First-principles data

Crystal; Symmetry; Method; Result
tetragonal ZnGaAlSe₄; I4̄, No. 82; HSE; "calculated min. direct gap 2.75 eV; calculated E_gap with SO coupling 2.60 eV; calculated lowest direct bandgap including spin-orbit interaction 2.60 eV"
monoclinic CdIrCl₆; C2, No. 5; r2SCAN+rVV10; "ρ × λ (worst axis) 89.3 ×10⁻¹⁶ Ω m²; degree of spin polarization of the current -100 %"
monoclinic SnV₄Se₈; C2/m, No. 12; r²SCAN; electronic DOS at the Fermi energy 0.20 per eV per atom
monoclinic Y₂RuSi₂; C2/m, No. 12; r²SCAN; "ρ × λ (worst axis) 43.4 ×10⁻¹⁶ Ω m²; degree of spin polarization of the current 27 %"
triclinic C₅H₆N₂O₄; P1̄, No. 2; r2SCAN+rVV10; "average Bader charge of C 0.89 e; average Bader charge of H 0.38 e; average Bader charge of O -1.25 e; average Bader charge of N -0.85 e"
tetragonal YAgTe₂O₈; I4̄, No. 82; r²SCAN; "m_h (∥ ab) 3.4 mₑ; hole effective mass along the c axis 19 mₑ"
orthorhombic Cs₃RuO₃; Cmcm, No. 63; r2SCAN+rVV10; V/N 25.1 A^3/atom
WNi14Al; P4/mmm; r²SCAN; formation enthalpy -0.10 eV per atom
triclinic C₃H₁₂N₁₂O₂; P1̄, No. 2; HSE; calculated E_gap 4.45 eV
tetragonal CaMn₂P₂; I4/mmm, No. 139; r²SCAN; magnetic moment 0.00 μB per atom
monoclinic C₂H₅ClN₆PbS; P2₁/c, No. 14; r2SCAN+rVV10; "44 component of the elastic stiffness tensor in Voigt notation 5.0 GPa; 55 component of the elastic stiffness tensor in Voigt notation 11.6 GPa; 66 component of the elastic stiffness tensor in Voigt notation 11.1 GPa; 15 component of the elastic stiffness tensor in Voigt notation -10.3 GPa; 25 component of the elastic stiffness tensor in Voigt notation -3.5 GPa; 35 component of the elastic stiffness tensor in Voigt notation 4.7 GPa"
orthorhombic Sr₂PtCu₂; Immm, No. 71; r²SCAN; "width of the hyperbolic frequency range 0.00 eV; mean imaginary dielectric constant ε₂ due to interband transitions at wavelengths of 800 to 2500 nm 21"
orthorhombic RbLu₂CuSeS₃; Cmcm, No. 63; r²SCAN; "V_zz(Se) 5.47 ×10²¹ V/m²; asymmetry parameter η of the Se EFG tensor 0.00"
hexagonal V₂PtC; P6₃/mmc, No. 194; r²SCAN; "density of states at the Fermi level with spin-orbit coupling 0.58 per eV per atom; cohesive energy with SOC 6.14 eV per atom"
orthorhombic Sr₂Pt₂Sb; Immm, No. 71; r2SCAN+rVV10; "V_zz(Sr) -5.24 ×10²¹ V/m²; asymmetry parameter η of the Sr EFG tensor 0.89; size of the Sr NMR quadrupolar coupling C_Q 38.7 MHz; highest zero-field quadrupole resonance frequency of the Sr nuclei 6.01 MHz; V_zz(Sb) -20.4 ×10²¹ V/m²; asymmetry parameter η of the Sb EFG tensor 0.17"
orthorhombic La₄RhSe₃; Cmmm, No. 65; r2SCAN+rVV10; "n(Se 4p) per atom summed over filled states 4.5; occupied Se 4p band centre relative to E_F -4.11 eV"